crystal, symmetry, system, theory, remark, result
the third transition state in the aqueous cleavage of the Si-O bond of Si(OH)3-OCH3 (a cluster model of deposited SiO2) by HF, -, "3 further explicit waters, etchant at 1 mol/L, associative path; at this point: Si-O breaks", B3LYP-D4/C-PCM, -, internuclear distance of the scissile Si–O bond to the leaving group 2.198 angstrom; imaginary frequency magnitude 120 1/cm
the gas-phase reaction MoO2(acac)2 → MoO(acac)2 + O, -, acac: acetylacetonato, CCSD(T)//PBE0-D3(BJ), not checked against measurements; a ground state's spin is unsure, "bond dissociation enthalpy, ΔH_298 529.3 kJ mol⁻¹"
polar orthorhombic (Pca21) Hf0.5Zr0.5O2 with La on 6.25% of the cation sites and compensating vacancies on 1.56% of the O sites, -, "(001) film at -3% biaxial strain, one quasi-random Hf15Zr15La2O63 cell", r²SCAN+rVV10, -, CN_eff(La) 6.8; average bond length of La 2.395 angstrom; CN_eff(Hf) 6.7; average bond length of Hf 2.110 angstrom; CN_eff(Zr) 6.5; average bond length of Zr 2.118 angstrom
hydroxylated (0001) surface of wurtzite ZnO with 5.6 bridging OH groups per nm², -, "band of the rock of CH3 bonded to Si (the highest in wavenumber of 3 such; 3 modes per cell) at the reacting site after the step O-H* + SiMe3(NMe2) → O-SiMe3* + HNMe2, 1.1 nm² cell", PBEsol, "not checked against measurements; the slab has an unscreened polarization field; the product may have lower forms; rough, from few k-points", IR intensity per cell summed over both in-plane directions 260 km/mol
Pt, Fm-3m, "free-standing 4.07 nm thick (111) film, 18 atomic layers", RPBE on rescaled PBEsol geometries, this method missed its lab check on elements' work functions, Φ 5.56 eV
gas-phase reaction BiEt3 + H2O → BiEt2(OH) + C2H6, -, -, r²SCAN-D4//PBE0-D3(BJ), not checked against measurements, 298 K reaction enthalpy -43.2 kJ mol⁻¹
wz-Ga0.75Sc0.25N with a cation-site Lu concentration of 16.7%, -, "stress-free, one quasi-random Ga28Sc12Lu8N48 cell, lowest unconstrained path found for polarization reversal in 48 formula units", LDA, not checked against measurements, ferroelectric switching barrier 64.6 meV per formula unit
adsorbate-free Ta(110) surface, -, "ordered monolayer of the phosphonic acid C12H27O3P (R-PO(OH)2 → RPO3* + H2, R = dodecyl), 5.21 molecules per nm², 2 per cell", rev-vdW-DF2, this kind of calculation missed its lab check, "monolayer thickness d between the uppermost atoms of the uncoated substrate and of the molecules, neglecting H 16.6 angstrom"
gaseous SnH3(NMe2), -, name: (dimethylamido)trihydridotin, ωB97X-D3(BJ), -, widest angle at tin between Sn–H and Sn–N bonds 111 degrees
gaseous CuCp(C2H4), -, name: (cyclopentadienyl)(ethylene)copper, r²SCAN-D4//ωB97X-D3(BJ), not checked against measurements; the ion is at best metastable; a dipole-bound anion wouldn't show in this basis, EA_ad (rearranged anion structure) -0.20 eV
InGaZnO4 quenched into the amorphous state at 270 K ps⁻¹, -, "O atom (bonded to 3 In and 1 Zn at 2.07 to 2.24 Å), defect-free, quenched sample 6", HSE06 on r²SCAN geometries, such values missed their lab check; a learned potential made the glass, oxygen-17 quadrupolar coupling C_Q -3.36 MHz
iPrOH adsorbed on α-cristobalite SiO2(101) with 2.4 OSiMe3 and 2.4 OH per nm², -, "coverage 0.61 per nm², intact", ωB97M-V//r²SCAN+rVV10, not checked against measurements; one of several forms of this termination, "electronic adsorption energy ΔE_ads, exothermic negative -0.86 eV"
c-elemental silicon, -, "Os interstitial defect (Os_i), charge +1, spin 1/2, about D2d symmetry, nucleus: Si with 4 Si at 2.36 to 2.40 Å and 1 Os at 2.71 Å, 2.71 Å from the atom with the most spin, mean of 4 alike", HSE06, sensitive to the k-mesh; the isotropic part lacks core polarization, isotropic hyperfine interaction with the ²⁹Si nucleus 4.15 MHz; ²⁹Si anisotropic HFCC A_aniso (A∥ = A_iso + 2A_aniso) 0.39 MHz
H⁺ attached to O at the 180° (010) DW in polar o-phase HfO2 (Pca2_1), -, "with the tetragonal pattern reversed and the polar layers in register, which is locally Pbca, charge +1, defect at (0.25, 0.25, 0.25) of the non-polar parent's cell, 4-fold O site, one defect per 53 Å² of wall", r²SCAN on r²SCAN+rVV10 geometries, "not checked against measurements; the proton changes its anion as the wall passes; a lower form on the path isn't counted; uncorrected for its images' field, which can attract the wall", "binding energy of the defect to the domain wall, positive for attraction 0.247 eV"
YF3(010), -, "reaction Y* + 3 F* + 2 Hacac(g) → Y vacancy + YF(acac)2(g) + 2 HF(g) at a top Y atom (originally bonded to 8 F), 1.66 nm² cell", rev-vdW-DF2//r²SCAN+rVV10, r2SCAN+rVV10 missed its lab check on which materials etch, overall energy of reaction per atom etched 4.55 eV
gas-phase reaction Si(OMe)4 → SiH(OMe)3 + HCHO, -, -, ωB97M-V//PBE0-D3(BJ), not checked against measurements, "Δ‡H at 298 K (one step) 320.6 kJ mol⁻¹; ΔG‡ (298 K, 1 bar), one step 324 kJ mol⁻¹; ΔG‡ (500 K, 1 bar), one step 324 kJ mol⁻¹; ΔG‡ (700 K, 1 bar), one step 324 kJ mol⁻¹"
phosphosilicate glass with one P to eight Si (modelled as Si32P4O74), -, "one Ar atom, at one cell's bottleneck, in a ring of 7 Si, 2 P and 9 O atoms, centred 1.83 Å from the nearest atom of the undisturbed glass, closest contact Ar to O 2.58 Å", transition-state theory on r²SCAN+rVV10, not checked against measurements; the glass is a bond-switching model; uncertain by an order of magnitude or more; a real film may be far more permeable, "log10(P in mol/m/s/Pa) for the given cell, dilute-gas regime, 25 °C -36.8; log10(P in mol/m/s/Pa) for the given cell, dilute-gas regime, 200 °C -28.5; log10(P in mol/m/s/Pa) for the given cell, dilute-gas regime, 400 °C -24.2; log10(P in mol/m/s/Pa) for the given cell, dilute-gas regime, 900 °C -19.8"
copper, Fm-3m, "unsupported (111) film with a thickness of 0.62 nm, made, 3 atomic layers", PBEsol on rescaled r²SCAN geometries, -, "electronic density of states at the Fermi energy, N(EF) 0.366 states/(eV atom)"
dissociation of Al(CH3CH(CH2)CH3)3Cl* into Al(CH3CH(CH2)CH3)2Cl* and CH3CH(CH2)CH3* on Al-terminated Al3Ti(110), -, -, r²SCAN+rVV10//rev-vdW-DF2, this method puts whole depositions too far uphill, ΔE of reaction with adsorbates at infinite separation -0.45 eV
P + Au system (two neutral atoms in free space), -, "lowest electronic state found, head-on collision, by centre-of-mass energy", scalar-relativistic MP2, not checked against measurements, distance of closest approach r0 at E = 1 eV 1.726 angstrom; distance of closest approach r0 at E = 3 eV 1.653 angstrom; distance of closest approach r0 at E = 10 eV 1.501 angstrom; distance of closest approach r0 at E = 30 eV 1.302 angstrom; distance of closest approach r0 at E = 100 eV 1.055 angstrom; distance of closest approach r0 at E = 300 eV 0.829 angstrom
interstitial H in non-crystalline In-Zn oxide of metal ratio In:Zn = 2:1, -, 168-atom sample no. 8, r²SCAN, a learned potential made the glass; not checked against measurements, "average relative energy across all O sites, with the most stable configuration found as zero, charge +1 0.90 eV; σ(E) across all O sites at charge +1 0.42 eV"
a-Ga-Zn-O (cation ratio Ga:Zn = 2:1), -, "O vacancy (charge +1; the missing O was bonded to 3 Ga; nearest metals Ga at 1.6 Å, Ga at 1.9 Å, Ga at 2.2 Å, Zn at 3.4 Å and Ga at 3.5 Å)", r²SCAN, not checked against measurements; a learned potential made the glass; this form is never the stable one in HSE06, "second-moment width √M2 of the full In, Ga and H ESR hyperfine envelope 52.4 mT; residual In, Ga and H hyperfine-induced ESR width without the dominant nucleus (SD of the full spectrum about its centre) 9.5 mT; participation ratio P of the spin distribution (~170-atom cell, whole cell = 1) 0.049"
In2O3 with an amorphous structure, -, "O atom (neighbours In at 2.08 Å (which has 5 O), In at 2.09 Å (6 O), In at 2.21 Å (5 O); 3.61 Å from the defect) at an O vacancy (charge 0; the missing O was bonded to 3 In; nearest metals In at 1.9 Å, In at 2.4 Å, In at 3.1 Å, In at 3.7 Å and In at 3.8 Å), 1 eV broadening, energy scale calibrated to ZnO's measured peak", r²SCAN with a full core hole, such values missed their lab check; a learned potential made the glass; the structure isn't a minimum in HSE06; it may ionize in a larger cell; includes a lasting rearrangement of the glass, O K-edge XANES onset energy at σ = 0.25 Mb 531.16 eV; O K-edge XAS centroid (528–548 eV) 538.22 eV; location of the 1st of 3 maxima in the O K-edge absorption cross-section 532.8 eV; energy of the 2nd of 3 peaks in the O K-edge XANES 536.9 eV; oxygen K-edge NEXAFS peak position (3rd peak out of 3) 540.2 eV
one Ca atom on free-standing monolayer h-BN with a divacancy, -, at the transition state for passing through, r²SCAN+rVV10, -, vertical distance from the sheet midplane 0.00 angstrom; Bader charge of Ca 1.43 e; Hirshfeld spin moment of Ca 0.00 μ_B; total magnetisation 0 μ_B; distance of closest approach between Ca and N atoms 2.06 angstrom; distance of closest approach between Ca and B atoms 2.41 angstrom
W(110)/a-Al2O3/W(110) stack with 6.2 extra O atoms per nm², -, model's only W atom bonded to eight W and three O in the electrode in a stack, PBEsol on r²SCAN geometries, "atoms' shifts narrowly missed their lab check; one small model of the interface; the stack has a lower, rebuilt form", initial-state core-level binding-energy shift (CLS) of W 4f relative to the mean for the electrode's interior sites 0.67 eV
perovskite SrHfO3 with 1 Y substituting for Hf and 1 H interstitial per 8 formula units, -, "lowest arrangement found, stress-free, space group P1", PBEsol, not checked against measurements, "frequency of the lowest optical mode at Γ in the 41-atom cell without LO-TO splitting 58 1/cm; maximum optical phonon frequency at Γ (41-atom cell, LO–TO splitting neglected) 2709 1/cm"
bare TiN(100), -, "reaction WF6 → WF5* + F* at a full inhibitor layer of acetylacetone (enol) (bound by Hacac → C5H7O2* + ½ H2; 3.4 per nm²), less one molecule per cell,, 1.78 nm² cell, gas at 10 Pa", transition-state theory on r²SCAN+rVV10, "not checked against measurements; from a constrained structure, not a true saddle; its electronic state is in doubt; the adsorbed precursor is ionized, so this holds only at about one per cell; the rate leaves out the wait in a deeper state, so may be far too fast; the top may be a constrained point on the way into the layer; with estimated vibrations", "Arrhenius Ea of the reaction from the adsorbed state at 400 °C 0.30 eV; lg(A/s⁻¹) for the forward reaction of the adsorbed reactant, T = 400 °C 12.2; log k (base 10, k in s⁻¹) for the surface reaction from the adsorbed state at 400 °C 9.9"
β-trisilicon tetranitride, P63/m, "Si-site C (CSi), charge +1, Cs symmetry, local vibrational mode: the highest of 2, mainly a stretch of N-C", r²SCAN, -, fraction of the mode's kinetic energy localized on the defect's C atom 0.62; squared amplitude of the normalised mass-weighted eigenvector on one N atom at a distance of 1.38 Å from the defect C 0.23; mode kinetic energy fraction on N at 1.41 Å from the defect C atom (higher value of 2 such neighbors) 0.03; KE(N)/KE(mode) for N at 1.41 Å from defect C (lower ratio of 2 such atoms) 0.03; tilt of the defect C atom's oscillation direction away from the c-axis 89 degrees
amorphous In-Ga-Zn oxide (In:Ga:Zn = 1:1:4), -, "Ga atom (bonded to 4 O; 3.82 Å from the defect) at an O vacancy (charge +2; the missing O was bonded to 2 In and 2 Zn; nearest metals Zn at 2.4 Å, In at 2.4 Å, In at 2.4 Å, Zn at 2.9 Å and Zn at 3.4 Å)", LAK on r²SCAN geometries, such values missed their lab check; a learned potential made the glass, gallium-71 quadrupolar coupling C_Q -9.4 MHz
Mo(110) (clean surface), -, "reaction Mo(NtBu)2(NMe2)2 → Mo(NtBu)2(NMe2)* + NMe2* (Mo(NtBu)2(NMe2)2 = bis(tert-butylimido)bis(dimethylamido)molybdenum) at a full inhibitor layer of pyridine (bound by pyridine → C5H4N* + ½ H2; 4.6 per nm²), less one molecule per cell,, 1.54 nm² cell", r²SCAN+rVV10, not checked against measurements, "reaction energy to the adsorbed products, relative to the separated reactants -0.22 eV"
BH3 on a suspended single layer of MoS2, -, "coverage 0.72 per nm², intact", rev-vdW-DF2//r²SCAN+rVV10, "not checked against measurements; counts from the monomer, though the vapour can be largely dimers", "electronic adsorption energy ΔE_ads, exothermic negative -0.78 eV"
reaction Si2* → 2 Si* on Si-terminated tetragonal WSi2(112), -, -, RPBE//rev-vdW-DF2, the surface itself rearranges; the saddle has no imaginary mode on a rigid slab, transition-state energy relative to the adsorbed reactant 0.25 eV